Al2Cu3Pt2 (11-20) surface (space group No. 160), t_film = 6.9 Å by PBEsol → electronic density of states near the Fermi level (within about 0.2 eV) 0.518 states/eV per atom
YSc4 (space group I4/mmm) by PBEsol → electronic density of states near the Fermi level (within about 0.2 eV) 1.811 states/eV per atom, Voigt–Reuss–Hill shear modulus 24.19 GPa, Hill Young's modulus EH 62.66 GPa, C11 91.31 GPa, C12 18.82 GPa, C13 42.84 GPa
InPt4, (100) slab, t_film ≈ 9 Å, surface ∥ parent {310}_cubic, outermost Pt → Ni by TM → electronic density of states near the Fermi level (within about 0.2 eV) 0.779 states/eV per atom, spin polarization P close to the Fermi level -21.36 %, largest atomic spin magnetic moment 0.910 μ_B
CuNb2 (space group No. 140) by r2SCAN+SOC → electronic density of states near the Fermi level (within about 0.2 eV) 0.816 states/eV per atom